Calculated properties

Compound, Space group, System, Theory, Remark, Result
hafnon (HfSiO4), -, "N atom occupying an O lattice site, charge 0, spin 1/2, about Cs symmetry, nucleus: Hf with 7 O at 2.10 to 2.29 Å and 1 N at 2.16 Å, 2.16 Å from the atom with the most spin", HSE06 hybrid DFT, -, net spin on the atom (in its Voronoi cell) -0.002 electrons; net s spin on the atom (in its PAW sphere) -0.001 electrons; net p spin on the atom (in its PAW sphere) -0.001 electrons; net d spin on the atom (in its PAW sphere) -0.004 electrons
ring-opening reaction between aqueous HF2⁻ and the strained-SiO2 model compound Si(OH)2O(SiH2O) via Si–O scission at Si(OH)2-O, -, "associative pathway, 3 additional explicit waters, etchant concentration 1 mol/L", ωB97M-V/SMD//B3LYP-D4, this method missed its lab check; the change with temperature is unreliable, "Gibbs energy barrier at 80 °C (largest rise from the reactants or any minimum reached first) 29.8 kJ/mol; log10 of the Eyring rate per bond in s⁻¹ (80 °C, 1 mol/L of etchant) 8.5"
amorphous In-Zn oxide (In:Zn = 2:1), -, metal with a share of the trapped electrons at an O vacancy holding one H (charge -1; with two electrons trapped on metals), HSE06 ΔSCF on r²SCAN geometries, not checked against measurements; a learned potential made the glass; most sites may ionize in a larger cell; some sites aren't minima in HSE06; most sites include a lasting rearrangement of the glass; most sites are probably less stable than at charge +1, scatter (1σ) of the core-level In 3d binding-energy shift (over 4 sites where that is In) 0.12 eV
gas-phase dissociation TiCl3(acac)⁺ → TiCl3⁺ + acac, -, acac: acetylacetonato, ωB97M-V//ωB97X-D3(BJ), not checked against measurements, dissociation energy at 0 K 3.73 eV
amorphous InGaZnO4 (cooled at 270 K/ps), -, "Zn atom (bonded to 4 O; 2.92 Å from the defect) at an O vacancy (charge +2; the missing O was bonded to 1 In and 3 Zn; nearest metals Zn at 1.9 Å, Zn at 2.1 Å, In at 2.6 Å, Zn at 2.9 Å and Ga at 3.3 Å)", r2SCAN meta-GGA, such values missed their lab check; a learned potential made the glass; includes a lasting rearrangement of the glass, quadrupole coupling C_Q of ⁶⁷Zn 21.2 MHz; field-gradient asymmetry η 0.88
gas-phase reaction Hf(CH3O)(MeCp)2(CH3) → Hf(MeCp)2(CH3) + CH3O, -, -, rev-vdW-DF2//PBE0-D3(BJ), not checked against measurements, reaction enthalpy at 298 K 435.0 kJ/mol
clean Mo(110) surface, -, "reaction MoO2Br2 → MoO2Br* + Br* at a full inhibitor layer of (dimethylamino)trimethylsilane (bound by SiMe3(NMe2) → SiC5H14N* + ½ H2; 2.0 per nm²), less one molecule per cell,, 1.54 nm² slab cell, gas phase at 10 Pa", transition-state theory on optB88-vdW//r²SCAN+rVV10, not checked against measurements; an upper limit; other bonds change too; with estimated vibrations, "log10 of the net rate per site in s⁻¹, ignoring competing reactions (250 °C) 4.1; log10 of the net rate per site in s⁻¹, ignoring competing reactions (400 °C) 4.1; log10 of the net rate per site in s⁻¹, ignoring competing reactions (550 °C) 4.0"
the fourth transition state in the aqueous oxidation of the Ge-Ge bond of GeF3-GeH3 (a cluster model of germanium) by HO2⁻, -, "3 further explicit waters, etchant at 1 mol/L, multistep oxidation; at this point: 2 H transfers", B3LYP-D4/C-PCM, -, Ge-Ge distance (bond to the leaving group) 2.441 Å; magnitude of the imaginary frequency 879 cm-1
gaseous TaCl3, -, name: tantalum trichloride, B2GP-PLYP-D3(BJ)//ωB97X-D3(BJ), not checked against measurements; a ground state's spin is unsure, vertical ionization energy 7.61 eV; adiabatic ionization energy 7.50 eV; adiabatic electron affinity 1.24 eV; anion vertical detachment energy 1.70 eV
interstitial O2 in an amorphous In–Ga–Zn oxide with atomic ratio In:Ga:Zn = 3:2:1, -, mean over sites next to voids, HISS, "a learned potential made the glass; not checked against measurements, and a related check on crystals missed", transition level below conduction band (0/-2) 0.91 eV; transition level below conduction band (0/-1) 1.08 eV; transition level below conduction band (-1/-2) 0.77 eV
a-InGaZnO (In:Ga:Zn = 1:1:2), -, "O atom (bonded to 1 In, 1 Ga and 2 Zn; to 1 In, 1 Ga and 1 Zn without the defect; 3.47 Å from the defect) at an O vacancy holding two H (charge +2; as one H on metal and a hydroxyl; the missing O was bonded to 2 In and 2 Zn; nearest metals In at 2.0 Å, Zn at 2.5 Å, In at 2.8 Å, Zn at 3.1 Å and Zn at 3.5 Å)", LAK on r²SCAN geometries, such values missed their lab check; a learned potential made the glass, quadrupole coupling C_Q of ¹⁷O -0.93 MHz
amorphous HfO2 with 6.7 OH per nm², -, "reaction [C6H5N]H* + Hf(NEtMe)4 → [C6H5N]Hf(NEtMe)3* + HNEtMe (Hf(NEtMe)4 = tetrakis(ethylmethylamido)hafnium) at a full inhibitor layer of aniline (bound by aniline + OH* → C6H6N* + H2O; 4.2 per nm²), 1.19 nm² cell, gas at 10 Pa", transition-state theory on ωB97M-V//r²SCAN+rVV10, not checked against measurements; a higher saddle may lie on the way; an unconfirmed saddle; crowded by its periodic images; one patch of a glass that a learned potential made; with estimated vibrations, log10 of the rate constant of the reaction from the adsorbed state in s⁻¹ (250 °C) -12.1
"aqueous conversion of [Mn(NH3)6]³⁺ (octahedral, quintet) to [Mn(NH3)6]³⁺ (octahedral, triplet)", -, -, LC-ωPBE-D3(BJ)/SMD//B3LYP-D4 with no outer waters, not checked against measurements, standard Gibbs energy change at 25 °C 16.7 kJ/mol
2H-MoS2, P6_3/mmc, Ca atom occupying a Mo lattice site, r²SCAN+rVV10, -, Bader charge of the Ca atom (defect charge 0) 1.32 e
amorphous SiCN:H with a hydrogen content of 39 at.% (simulation cell Si36N22C28H54), -, "reaction Si-N + H2O → Si-OH + H-N of one molecule with one Si-N bond, single typical site: bond length 1.72 Å, Si under attack with 4 N neighbors, departing N with 3 Si neighbors and angles to the bond of 120° and 127°", PBE0-D3(BJ) on r²SCAN+rVV10 geometries, "barely checked against measurements; the glass is a bond-switching model; other bonds change too; probably about 0.2 eV too low, to judge by coupled cluster on molecules; the attacked bond doesn't fully break", transition-state energy (relative to the free gas and the empty glass) 1.47 eV; activation barrier (from the molecule's lowest state beside the bond) 1.81 eV
"interfacial Ti in the Mo(110)/SiO2(0001) coincidence interface (crystalline SiO2, α-quartz structure, O-terminated)", -, "substitutional at the most loosely packed Mo site, 1.19 nm² per solute, 17:6 supercell matching, rotation 4.7°, in-plane strain in SiO2 of -0.9% and -4.3%", r2SCAN meta-GGA, "not checked against measurements; an idealized interface, with no sites tried inside the SiO2; the partner has distorted", segregation energy from a substitutional site in bulk Mo (negative if bound) 0.12 eV
the reaction AlH(Me-amd)* → AlH* + Me-amd* on Al/Ir-terminated IrAl(110), -, "Me-amd: N,N'-dimethylacetamidinate", harmonic transition-state theory on r²SCAN+rVV10//rev-vdW-DF2, the same calculation in rev-vdW-DF2 missed its lab check on barriers, "log10 of the backward rate constant in s⁻¹ (300 °C, per site at unit coverages) 9.8"
the gas-phase dissociative ionization e⁻ + MoCl2(NCMe)2 → MoCl2(NCMe)⁺ (rearranged) + MeCN + 2 e⁻, -, NCMe: acetonitrile, ωB97M-V//ωB97X-D3(BJ), not checked against measurements, thermochemical threshold energy at 0 K 8.17 eV
"AlN(0001) with 0.75 ML NH2 and 0.25 ML NH3 on the surface Al atoms, after the reaction N-H* + MoCl5 → N-MoCl4* + HCl", -, "H2 adsorbed, 1.00 nm² periodic slab model", transition-state theory on optB88-vdW//r²SCAN+rVV10, not checked against measurements; the polar slab has an unscreened field; the precursor's own reaction is doubtful, log10 of the rate constant of molecular desorption in s⁻¹ (150 °C) 12.9; log10 of the rate constant of molecular desorption in s⁻¹ (250 °C) 12.8; log10 of the rate constant of molecular desorption in s⁻¹ (350 °C) 12.7; log10 of the rate constant of molecular desorption in s⁻¹ (450 °C) 12.5
electron-induced loss of a singly charged oxygen cation from gas-phase POI leaving neutral PI and 2 free electrons, -, -, B2GP-PLYP-D3(BJ)//ωB97X-D3(BJ), not checked against measurements, thermochemical threshold energy at 0 K 19.85 eV
amorphous SiO2 with 4.1 OH per nm², -, "reaction O-H* + RuO4 → O-RuO3(OH)* at a full inhibitor layer of 2,2,6,6-tetramethyl-3,5-heptanedione (enol) (bound by Hthd + OH* → C11H19O2* + H2O; 1.4 per nm²), 1.45 nm² cell", rev-vdW-DF2//r²SCAN+rVV10, not checked against measurements; one patch of a glass that a learned potential made; the reference layer relaxed to a lower form; the slab has a lower form, "transition-state energy (relative to the separated reactants) 1.08 eV; activation barrier (from the adsorbed state) 1.42 eV; shift of the transition-state energy by the inhibitor (inhibited less uninhibited surface, each at its best site) 0.37 eV; reaction energy (from the separated reactants to the adsorbed products) 0.72 eV"
Al7GaN8, Cm, "Ta atom occupying an Al lattice site, atomically ordered alloy, substitution at the 4b Wyckoff site, 4 neighbouring N atoms, average site–N distance 1.89 Å", r2SCAN meta-GGA, this charge state isn't settled, "distance from the Ta atom to its nearest neighbour, N (charge -1) 1.95 Å; displacement of the Ta atom from the lattice site (charge -1) 0.33 Å"
"first TS of the aqueous Ge(OH)2F-SiH3 + HF reaction (Ge-Si bond breaking, cluster model of SiGe)", -, "3 further explicit waters, etchant at 1 mol/L, associative path; at this point: Ge-F forms and 2 H transfers", B3LYP-D4/C-PCM, -, Ge-Si distance (bond to the leaving group) 2.388 Å; magnitude of the imaginary frequency 141 cm-1; Ge-F distance (forming bond) 2.430 Å; angle between the forming bond and the bond to the leaving group 77 degrees
gas-phase dissociation BaMe → Ba + CH3, -, -, CCSD(T)//ωB97X-D3(BJ), not checked against measurements, bond dissociation energy at 0 K 1.69 eV
an isolated pair of neutral V and Nb atoms, -, "lowest electronic state found, relative to the separate atoms", scalar-relativistic CCSD(T), not checked against measurements, interaction energy (1.5 Å apart) 2.181 eV; interaction energy (1.6 Å apart) -0.821 eV
HfZrO4, Pc, "interstitial H next to interstitial H, polar orthorhombic phase, Hf and Zr in alternate (001) planes, charge -1, spin 1/2, about C1 symmetry, nucleus: O with 1 H at 2.13 Å, 2 Hf at 2.13 to 2.20 Å and 2 Zr at 2.13 to 2.33 Å, 4.6 Å from the atom with the most spin", HSE06 hybrid DFT, this charge is never the stable one, principal ¹⁷O hyperfine value (smallest in size) -11.0 MHz; principal ¹⁷O hyperfine value (middle in size) -11.2 MHz; principal ¹⁷O hyperfine value (largest in size) -27.7 MHz; core-polarization part of the isotropic ¹⁷O hyperfine coupling 4.11 MHz
ion-pair production in the gas phase (e + GeH3(OH) → GeH3⁺ + OH⁻ + e), -, -, PBE0-D3(BJ)//ωB97X-D3(BJ), not checked against measurements, thermochemical threshold energy at 0 K 10.52 eV
amorphous In2O3 (a-In2O3), -, "O atom (bonded to 3 In at 2.04 to 2.10 Å) (the highest in coupling of 3 such), quenched sample no. 1, free of defects", HSE06 on r²SCAN geometries, such values missed their lab check; a learned potential made the glass, quadrupole coupling C_Q of ¹⁷O 5.23 MHz
"Hf(NMe2)4 adsorbed on bare NiSi(010), in the setting Pnma, whose b is the shortest axis", -, "molecular adsorption, coverage 0.44 nm⁻²", rev-vdW-DF2, "not checked against measurements; partly dissociated, with a bond stretched by over 18%; the thin slab distorts; the surface is metastable, as it has a lower form", adsorption energy (negative if bound) -3.18 eV
perovskite SrTiO3 with 2 N substituting for O and 1 O vacancy per 8 formula units, -, "minimum-energy configuration among those sampled, fully optimized, P1 symmetry, a ≤ b ≤ c in pseudocubic notation", DFT-LDA, not checked against measurements; functionals disagree on whether it's polar; omits the quantum motion that keeps real SrTiO3 non-polar; includes local shifts around the defects, mean polar displacement of Ti along a 0.004 Å; mean polar displacement of Ti along b 0.007 Å; mean polar displacement of Ti along c 0.037 Å
Langmuir–Hinshelwood step CuI(ad) + Al(CH3CH(CH2)CH3)2(ad) → Cu(ad) + Al(CH3CH(CH2)CH3)2I(ad) on Al-terminated θ-CuAl2(001), -, -, harmonic transition-state theory on rev-vdW-DF2, "this method missed its lab check on barriers; the surface itself rearranges; the barrier may be too low, as DFT didn't follow the whole path", "log10 of the backward rate constant in s⁻¹ (300 °C, per site at unit coverages) 5.1"
the reaction CNC(CH3)(O)NC* → CH3C(O)NC* + CN* on Ni(111), -, -, rev-vdW-DF2, this method missed its lab check, activation barrier from the adsorbed reactant 0.03 eV